Calculated properties

W4Rh in I4/m by PBEsol+DMFT => maximum PM-phase persistent d-shell moment 0.135 μB, largest unscreened (instantaneous) d-shell local moment 1.290 μB, quasi-particle mass in units of the bare band mass 1.049
Cd$_5$SnS$_4$Te$_2$ in P3m1 by PBEsol => mean atomic volume 29.0 Å³/atom
ZrTiSb2O in C2/m by LDA => mean atomic volume 20.1 Å³/atom
ordered Sn$_{0.5}$Si$_{0.5}$O$_2$ in I-4, under 2.5 GPa pressure by CHGNet 0.3.0+D3(BJ) (machine-learned potential) => mean atomic volume 14.8 Å³/atom